## Bi4PdRh [P4/mmm]
r²SCAN results
elastic tensor component C33: 131.3 GPa
elastic tensor component C44: 17.06 GPa
Hill-averaged Poisson ratio: 0.374
polycrystalline longitudinal sound velocity: 3.235 km s⁻¹
polycrystalline transverse sound velocity: 1.453 km s⁻¹
Debye temperature from elastic wave velocities: 165.5 K

## La2SbTe3 [P4/nmm]
PBEsol results
elastic tensor component C33: 96.44 GPa
elastic tensor component C44: 28.11 GPa
Hill-averaged Poisson ratio: 0.271
polycrystalline longitudinal sound velocity: 3.827 km s⁻¹
polycrystalline transverse sound velocity: 2.145 km s⁻¹
Debye temperature from elastic wave velocities: 227.9 K

## Ti6Ta2Mo [P-3]
PBEsol results
elastic tensor component C33: 262.3 GPa
elastic tensor component C44: 33.37 GPa
Hill-averaged Poisson ratio: 0.365
polycrystalline longitudinal sound velocity: 4.909 km s⁻¹
polycrystalline transverse sound velocity: 2.263 km s⁻¹
Debye temperature from elastic wave velocities: 297.4 K

## Hf3Mg3Zr [P63/m]
PBEsol results
elastic tensor component C33: 151.4 GPa
elastic tensor component C44: 35.76 GPa
Hill-averaged Poisson ratio: 0.282
polycrystalline longitudinal sound velocity: 4.071 km s⁻¹
polycrystalline transverse sound velocity: 2.242 km s⁻¹
Debye temperature from elastic wave velocities: 267.3 K

## ClCuIO2Sr2 [I4mm]
PBEsol results
elastic tensor component C33: 26.95 GPa
elastic tensor component C44: 16.86 GPa
Hill-averaged Poisson ratio: 0.225
polycrystalline longitudinal sound velocity: 3.771 km s⁻¹
polycrystalline transverse sound velocity: 2.246 km s⁻¹
Debye temperature from elastic wave velocities: 272.7 K

## ClCsHRb [R3m]
PBEsol results
elastic tensor component C33: 20.73 GPa
elastic tensor component C44: 10.13 GPa
Hill-averaged Poisson ratio: 0.258
polycrystalline longitudinal sound velocity: 2.625 km s⁻¹
polycrystalline transverse sound velocity: 1.500 km s⁻¹
Debye temperature from elastic wave velocities: 154.1 K

## AlCdCuHgSe4 [I-4]
r²SCAN results
elastic tensor component C33: 74.68 GPa
elastic tensor component C44: 29.85 GPa
ΔE_mix vs. I-4 CuHg2AlSe4 and I-4 CuCd2AlSe4: 0.086 meV atom⁻¹
Hill-averaged Poisson ratio: 0.342
polycrystalline longitudinal sound velocity: 3.854 km s⁻¹
polycrystalline transverse sound velocity: 1.890 km s⁻¹

## CuRu4Zr5 [P4/mmm]
PBEsol results
elastic tensor component C33: 269.2 GPa
elastic tensor component C44: 65.36 GPa
Hill-averaged Poisson ratio: 0.320
polycrystalline longitudinal sound velocity: 5.524 km s⁻¹
polycrystalline transverse sound velocity: 2.842 km s⁻¹
Debye temperature from elastic wave velocities: 369.3 K

## Ca4Cu [P-421c]
PBEsol results
elastic tensor component C33: 41.04 GPa
elastic tensor component C44: 4.08 GPa
Hill-averaged Poisson ratio: 0.337

## As2CaO8Sr2 [R-3m]
r²SCAN results
elastic tensor component C33: 226.6 GPa
elastic tensor component C44: 33.27 GPa
Hill-averaged Poisson ratio: 0.303
polycrystalline longitudinal sound velocity: 5.803 km s⁻¹
polycrystalline transverse sound velocity: 3.083 km s⁻¹
Debye temperature from elastic wave velocities: 429.2 K

## Co3Mo4 [P6/mmm]
LDA results
elastic tensor component C33: 637.2 GPa
elastic tensor component C44: 116.0 GPa
Hill-averaged Poisson ratio: 0.314

## alpha-CTa2
PBEsol results
elastic tensor component C33: 525.3 GPa
elastic tensor component C44: 138.3 GPa
Hill-averaged Poisson ratio: 0.268
polycrystalline longitudinal sound velocity: 5.570 km s⁻¹
polycrystalline transverse sound velocity: 3.136 km s⁻¹
Debye temperature from elastic wave velocities: 435.0 K

## BaMgS2O8 [R-3]
r²SCAN results
elastic tensor component C33: 70.99 GPa
elastic tensor component C44: 44.75 GPa
Hill-averaged Poisson ratio: 0.234
polycrystalline longitudinal sound velocity: 5.343 km s⁻¹
polycrystalline transverse sound velocity: 3.149 km s⁻¹
Debye temperature from elastic wave velocities: 446.3 K

## Ru2Co2NiAl5 [R-3m]
PBEsol results
elastic tensor component C33: 383.6 GPa
elastic tensor component C44: 116.4 GPa
Hill-averaged Poisson ratio: 0.246
polycrystalline longitudinal sound velocity: 7.193 km s⁻¹
polycrystalline transverse sound velocity: 4.177 km s⁻¹
Debye temperature from elastic wave velocities: 600.7 K

## Ca2N2Rh [I4/mmm]
optB88-vdW results
elastic tensor component C33: 235.7 GPa
elastic tensor component C44: 44.72 GPa
Hill-averaged Poisson ratio: 0.275
polycrystalline longitudinal sound velocity: 5.919 km s⁻¹
polycrystalline transverse sound velocity: 3.300 km s⁻¹
Debye temperature from elastic wave velocities: 434.5 K

## C5NbZr4 [R-3m]
PBEsol results
elastic tensor component C33: 472.9 GPa
elastic tensor component C44: 196.7 GPa
Hill-averaged Poisson ratio: 0.209

## Rh2ScSn [P4/mmm]
PBEsol results
elastic tensor component C33: 224.7 GPa
elastic tensor component C44: 67.02 GPa
Hill-averaged Poisson ratio: 0.339
polycrystalline longitudinal sound velocity: 5.183 km s⁻¹
polycrystalline transverse sound velocity: 2.561 km s⁻¹
Debye temperature from elastic wave velocities: 338.4 K

## Nb3PdS6 [R-3]
PBEsol results
elastic tensor component C33: 114.1 GPa
elastic tensor component C44: 27.47 GPa
Hill-averaged Poisson ratio: 0.302
polycrystalline longitudinal sound velocity: 4.971 km s⁻¹
polycrystalline transverse sound velocity: 2.645 km s⁻¹
Debye temperature from elastic wave velocities: 338.1 K

## Ge4NiPd2 [R-3m]
PBEsol results
elastic tensor component C33: 233.9 GPa
elastic tensor component C44: 46.60 GPa
Hill-averaged Poisson ratio: 0.370
polycrystalline longitudinal sound velocity: 4.657 km s⁻¹
polycrystalline transverse sound velocity: 2.116 km s⁻¹
Debye temperature from elastic wave velocities: 280.7 K

## Cs2F5OSb [I4mm]
PBEsol results
elastic tensor component C33: 20.26 GPa
elastic tensor component C44: 5.34 GPa
Hill-averaged Poisson ratio: 0.331
polycrystalline longitudinal sound velocity: 2.219 km s⁻¹
polycrystalline transverse sound velocity: 1.114 km s⁻¹
Debye temperature from elastic wave velocities: 133.5 K

## GeZr2 [P-62m]
PBEsol results
elastic tensor component C33: 186.4 GPa
elastic tensor component C44: 82.92 GPa
Hill-averaged Poisson ratio: 0.269
polycrystalline longitudinal sound velocity: 5.618 km s⁻¹
polycrystalline transverse sound velocity: 3.159 km s⁻¹
Debye temperature from elastic wave velocities: 387.2 K

## Y2Ga2Se [R-3m]
PBEsol results
elastic tensor component C33: 103.8 GPa
elastic tensor component C44: 61.34 GPa
Hill-averaged Poisson ratio: 0.220
polycrystalline longitudinal sound velocity: 5.005 km s⁻¹
polycrystalline transverse sound velocity: 2.999 km s⁻¹
Debye temperature from elastic wave velocities: 355.6 K

## Mg2Pd8Zn [P4/mmm]
PBEsol results
elastic tensor component C33: 164.0 GPa
elastic tensor component C44: 68.11 GPa
Hill-averaged Poisson ratio: 0.374

## GaIn3Te4 [R-3m]
PBEsol results
elastic tensor component C33: 67.46 GPa
elastic tensor component C44: 23.01 GPa
Hill-averaged Poisson ratio: 0.333
polycrystalline longitudinal sound velocity: 3.272 km s⁻¹
polycrystalline transverse sound velocity: 1.637 km s⁻¹
Debye temperature from elastic wave velocities: 180.1 K